Computed values

Task: estimate the r2SCAN result for Zn substituting for Al at the (211) twin boundary in θ-CuAl2 (1.36 solute atoms per nm²) (remark: not checked against measurements; may include another fault beside the boundary).
Answer: segregation energy at the most favorable site relative to the corresponding bulk CuAl<sub>2</sub> site, negative if segregating -0.23 eV